At the DFT (r2SCAN) level, a (110)-oriented H₆IrK₂Na surface in Fm3̄m, No. 225 (8.5-Å-thick slab) shows a calculated bandgap energy of 2.28 eV.
According to LAK, the (100) surface plane of lithium cyanamide (Li₂CN₂) in I4/mmm, No. 139 (7.3-Å-thick slab) has a calculated bandgap energy of 3.83 eV.